crystal & symmetry & system & functional & remark & result \\
\hline
yttrium scandium indium nitride YScIn2N4 & No. 25 & uniaxial strain ε = -0.8% along [100] & optB86b-vdW & - & energy relative to the unstrained cell 0.853 meV/atom; uniaxial stress, positive in tension -2.517 GPa \\
In-Sn compound In2Sn & No. 225 & lattice fixed to that of Mg2Sn & PET-OMAD-S (machine-learned potential) & without LO-TO splitting & top optical phonon 147 cm-1 \\